{"compound": "trigonal W3SnS7Se", "space_group": "P3m1, no. 156", "method": "rev-vdW-DF2", "formation energy [eV atom⁻¹]": -0.7}
{"compound": "triclinic K2Li8TaNbO10", "space_group": "P1, no. 1", "system": "-0.8% (010) biaxial strain", "method": "DFT (LDA)", "lattice parameter a [Å]": 5.651, "unit cell dimension b [Å]": 5.803, "unit cell dimension c [Å]": 7.947, "ρ_calc [g cm⁻³]": 4.213, "average nearest-neighbour interatomic distance [Å]": 1.948, "minimum distance from Ta to its nearest neighbors [Å]": 1.876}
{"compound": "lonsdaleite-type tin", "observed": "Sn (I41/amd): shear modulus 20.8 GPa (polycrystal, rolled); Sn (body-centred tetragonal, I41/amd): Young's modulus 55 GPa", "method": "DFT-PBE", "density of states within about 0.2 eV of the Fermi energy [states/eV per atom]": 0.055, "G_H [GPa]": 21.28, "polycrystalline Young's modulus (Hill) [GPa]": 53.40, "C11 [GPa]": 67.46, "C12 [GPa]": 24.10, "C13 [GPa]": 16.34}
{"compound": "orthorhombic Cu2SeSO8", "space_group": "Amm2, no. 38", "method": "PBE+U", "highest spin magnetic moment among all atomic sites [μB]": 0.784}
{"compound": "hexagonal Ti3Co3GeSi2", "space_group": "P-6, no. 174", "method": "SevenNet-0 (machine-learned potential)", "formation energy [eV atom⁻¹]": -0.8}
{"compound": "monoclinic Ni5MoO8", "space_group": "C2/m, no. 12", "method": "PBE+U", "highest spin magnetic moment among all atomic sites [μB]": 1.750}
{"compound": "orthorhombic Pd3AuCu4", "space_group": "Pmm2, no. 25", "system": "ε_[001] = -2%, uniaxial", "method": "EAM (force field)", "E(ε) − E(0) [meV atom⁻¹]": 1.998, "uniaxial stress σ (positive in tension) [GPa]": -2.421}
{"compound": "trigonal TiSnS3Se", "space_group": "P3m1, no. 156", "system": "-1.5% (0001) biaxial strain", "method": "PET-OMat-S+D3(BJ) (machine-learned potential)", "V/N [A^3/atom]": 21}
{"compound": "orthorhombic Ba3B2As4", "space_group": "P212121, no. 19", "system": "pressurized to 8 GPa", "method": "DFT-PBEsol", "remark": "doubtful", "lattice parameter a [Å]": 4.241}
{"compound": "tetragonal Al2Au", "space_group": "I4/mcm, no. 140", "system": "pressurized to 9 GPa", "method": "DFT-PBEsol", "density of states within about 0.2 eV of the Fermi energy [states/eV per atom]": 0.338}
{"compound": "tetragonal YCoGa5", "space_group": "P4/mmm, no. 123", "method": "DFT (LDA)", "remark": "doubtful: it includes the strain energy of another functional's geometry", "formation energy [eV atom⁻¹]": -0.5}
{"compound": "PdNi3Si4", "space_group": "Pm", "method": "SevenNet-l3i5 (machine-learned potential)", "V/N [A^3/atom]": 13}
{"compound": "tetragonal hydrogen chloride", "space_group": "I4mm, no. 107", "method": "GW (G0W0@LDA)", "theoretical bandgap energy [eV]": 8.6}
{"compound": "rhombohedral HgScF4", "space_group": "R-3m, no. 166", "method": "SevenNet-0 (machine-learned potential)", "G_H [GPa]": 11.39, "polycrystalline Young's modulus (Hill) [GPa]": 32.46, "C11 [GPa]": 91.91, "C12 [GPa]": 78.16, "C13 [GPa]": 53.93, "C33 [GPa]": 97.54}
{"compound": "cubic Ni2PdSn", "space_group": "Fm-3m, no. 225", "method": "PW91", "density of states within about 0.2 eV of the Fermi energy [states/eV per atom]": 0.578, "mean Fermi velocity ⟨v_F⟩ [10⁵ m/s]": 5.797}
{"compound": "monoclinic CsLuC2O6", "space_group": "C2/c, no. 15", "system": "ε_[100] = +2%, uniaxial", "method": "PET-OMat-S (machine-learned potential)", "E(ε) − E(0) [meV atom⁻¹]": 0.615, "uniaxial stress σ (positive in tension) [GPa]": 0.615}